When orthorhombic perovskite EuVO3 is calculated with DFT-PBE, the formation energy from the elements is -2.77 eV per atom.
We ran r²SCAN+rVV10 on CsNaIn2Te4 (I422) and found that its formation energy from the elements is -0.79 eV per atom.
We ran r²SCAN+rVV10 on Fr2PdBr4 (I4/mmm) and found that its formation energy from the elements is -1.32 eV per atom.
When LiCoAs (P4/nmm) is calculated with DFT-PBE, the formation energy from the elements is -0.50 eV per atom.